Calculated properties

Formula, Space group, Theory, Remark, Result
Mg3Sc2O6, #160, GGA-PBEsol, -, harmonic mean of the directional hole effective masses 1.316 mₑ; Voigt–Reuss–Hill shear modulus 56.74 GPa; Young's modulus E in the Hill approximation 149.9 GPa; C11 234.7 GPa; C12 135.6 GPa
cesium zirconium bromide, #164, rMGGAC, doubtful, harmonic mean of the directional hole effective masses 2.095 mₑ
LiCa2PSe, #123, GGA-PBEsol, -, harmonic mean of the directional hole effective masses 0.307 mₑ; Voigt–Reuss–Hill shear modulus 22.28 GPa; Young's modulus E in the Hill approximation 56.37 GPa; C11 113.2 GPa; C12 18.28 GPa
Au2Al2SeS3, #8, WC, doubtful, harmonic mean of the directional hole effective masses 0.605 mₑ
Ca4PBiO, #107, mBEEF, -, harmonic mean of the directional hole effective masses 0.343 mₑ
Be2Al2Si2P3N3, #1, r²SCAN, doubtful, harmonic mean of the directional hole effective masses 0.721 mₑ
RbKZn2Sb2, P-3m1, LDA, -, harmonic mean of the directional hole effective masses 0.105 mₑ
Sr2LaFeO6, #225, PBEsol+U, not the ground state; doubtful, harmonic mean of the directional hole effective masses 1.809 mₑ
FrNa2AsSe4, #121, r²SCAN, doubtful, harmonic mean of the directional hole effective masses 1.703 mₑ
NaLiZrF6, P312, vdW-DF3-opt2, doubtful, harmonic mean of the directional hole effective masses 6.878 mₑ
Cs3Sc2AlSb3H3, #146, r²SCAN, doubtful, harmonic mean of the directional hole effective masses 1.827 mₑ
NaLuSb2O6, R3, r²SCAN, doubtful: two programs disagree under PBEsol, harmonic mean of the directional hole effective masses 1.743 mₑ
KLi2P, R-3m, GGA-PBEsol, -, harmonic mean of the directional hole effective masses 0.418 mₑ; Voigt–Reuss–Hill shear modulus 17.40 GPa; Young's modulus E in the Hill approximation 41.94 GPa; C11 86.50 GPa; C12 12.75 GPa
LiTaOsGe, #216, r²SCAN, -, harmonic mean of the directional hole effective masses 0.473 mₑ
Mg2ZnHg3Se3Te3, #8, r²SCAN, -, harmonic mean of the directional hole effective masses 0.142 mₑ
ZnGa4P4S, #160, GGA-PBEsol, -, harmonic mean of the directional hole effective masses 0.252 mₑ; Voigt–Reuss–Hill shear modulus 49.01 GPa; Young's modulus E in the Hill approximation 122.9 GPa; C11 158.3 GPa; C12 50.34 GPa